1. (101)-oriented YIrGe surface [Pnma]: r²SCAN+rVV10 surface energy 1.50 J/m2
2. GdWO4Cl [C2/m]: r²SCAN+U (remark: the magnetic order is undecided) net magnetic moment 0.00 μB/atom
3. HfPd6Ge [P4/mmm]: DFT-r2SCAN volume 15.3 Å³/atom
4. Co2BeSi [P4/mmm]: DFT-r2SCAN formation energy -0.41 eV/atom
5. (001)-oriented ZrTe3 surface [P21/m]: DFT-r2SCAN adsorption energy of H by r2SCAN 0.75 eV
6. ZnSnAsP [I212121], interstitial Zn: the study of a defect (r²SCAN, against HSE06's band edges) defect's formation energy in mid-gap, under the growth that favours it 1.94 eV, interstitial's formation energy in mid-gap, from its element 1.80 eV
7. Ga8Sb7N [F-43m]: r²SCAN+rVV10 volume 25.9 Å³/atom
8. Nb3Te2 [C2/m]: r²SCAN+rVV10 shear modulus 48 GPa, Young's modulus 125 GPa
9. SrEuMnO4 [I4mm]: r²SCANh (remark: the magnetic order is undecided) net magnetic moment 0.43 μB/atom
10. (0001)-oriented NdNi4Ga6 surface [P-6m2], non-spin-polarized: DFT-r2SCAN surface energy 1.41 J/m2
11. La2N2S [C2/c], gap: HSE06, wavelength: 589, thickness: 500: r²SCAN+rVV10 with independent particles and HSE06's gap, where absorption reaches 1 per μm (remark: by direct transitions alone, 0.20 eV above the indirect gap) photon energy at which absorption reaches 1 per μm 1.45 eV
12. monoclinic Ga2O3, Ca_{Ga} center: the study of a defect in DD-RSH-CAM (with r²SCAN's lattice and size correction) defect's donor level by DD-RSH-CAM, below the conduction-band bottom 4.51 eV, defect's acceptor level by DD-RSH-CAM, above the valence-band top 1.96 eV, defect's deepest level by DD-RSH-CAM, from the nearer band edge 1.96 eV
13. Th5Si4 [P41212]: DFT-r2SCAN shear modulus 38 GPa, Young's modulus 101 GPa
14. anorpiment (As2S3) [P-1]: r²SCAN+rVV10 density 3.31 g/cm³, energy above competing phases 6 meV/atom, cohesive energy 3.24 eV/atom; vs experiment: As2S3 (phase not stated): density 3.43 g/cm³ (300 K), cohesive energy 3.32 eV per atom (heats of formation)
15. InGa2N3 [Cmc21]: DFT-r2SCAN bulk modulus 176 GPa
16. Ag2HgGeTeS3 [Cm], interstitial Ni: r²SCAN+rVV10, against HSE06's band edges defect's donor level, below the conduction-band bottom 0.30 eV, defect's deepest level, from the nearer band edge 0.30 eV